Computed values

Task: estimate the r2SCAN on HSE06 geometries result for Hf-site Sc neighboring Hf-site Ti in o-hafnia (space group Pca2₁) (charge 0, spin 1/2, about C1 symmetry, nucleus: Ti with 7 O at 1.98 to 2.28 Å, part of the defect, 2.03 Å from the atom with the most spin) (remark: transition-metal guests' couplings missed their lab check; a lower, rearranged state exists; the electron may be partly the host's own; the orbital term is left out, and may be large; in a test radical the isotropic part was over 25% off the all-electron value).
Answer: axial ⁴⁷Ti hyperfine coupling b (A∥ = a + 2b) -0.23 MHz

Q: What does HSE06 give for a Si-on-N antisite neighboring Si-site Ti in β-silicon nitride (charge 0, spin 1/2, on the N site with 3 Si at a mean 1.73 Å, about Cs symmetry, nucleus: Ti with 4 N at 2.15 to 2.52 Å and 1 Si at 2.32 Å, part of the defect and with the most spin) (remark: transition-metal guests' couplings missed their lab check; the orbital term is left out, and may be large)?
A: The axial ⁴⁷Ti hyperfine coupling b (A∥ = a + 2b) is 12.4 MHz.